Simulation summary

Crystal	Space group	Case	expt.	Method	Theoretical band gap [eV]
VCr7 intermetallic	I4/mmm	-	-	r2SCAN	0.00
rubidium rhodium telluride (RbRhTe2)	R3m	-	-	LDA (VWN)	0.46
bismuth oxyselenide (Bi2O2Se)	I4/mmm	(110)-plane biaxial strain: -1.5%	-	SCAN+rVV10	0.71
lithium gold molybdenum oxide (LiAuMoO4)	I-4	-	-	HSE06	2.94
Pb2HgSe2Te	P-3m1	-	-	PBEsol	0.00
NbRhSn half-Heusler	-	-	-	WC	0.67
cesium sodium sulfide (CsNaS)	R-3m	-	-	DSH	4.27
MoSi2-type Ti2Pd	-	-0.75% uniaxial deformation along [100]	-	MS1	0.00
titanium aluminum nitride (Ti2AlN)	P63/mmc	shear strain of +1.12% between the [0001] and [11-20] directions	unstrained Ti2AlN (MAX phase, P63/mmc): band gap = 0 eV (a metal, no gap)	HSE12s	0.00
AlBNAs	Pmm2	-	-	MS-B86bl	0.00
scandium indium gallium nitride (Sc3In3GaN7)	R3m	(0001)-plane biaxial strain: +0.5%	-	PBEsol	0.60
VWNbRu intermetallic	F-43m	-	-	HSE06	0.00
CaPdAg4 intermetallic	F-43m	+1% biaxial (111) strain at constant perpendicular cell length	-	LDA	0.00
half-Heusler LuNiSb	F-43m	at 2 GPa	-	HSE06	0.38
indium gallium aluminum arsenide (In2Ga2AlAs5)	I-4m2	+1.6% biaxial (001) strain at constant perpendicular cell length	-	r2SCAN	0.57
zirconium niobium aluminum carbide (ZrNbAlC)	P-6m2	-	-	r2SCAN	0.00